Simulation summary

Task: estimate the r2SCAN+D3(BJ) result for CuSiO3 [Pmma] ((001)-plane biaxial strain: -1%) (remark: not the ground state).
Answer: lowest zone-center optical phonon frequency (negative if imaginary) 46.87 cm^-1

Task: estimate the r2SCAN+D3(BJ)-ATM result for Sb4O7 [P-1].
Answer: lowest zone-center optical phonon frequency (negative if imaginary) 41.30 cm^-1, mean high-frequency relative permittivity 4.920 and directionally averaged long-wavelength refractive index 2.218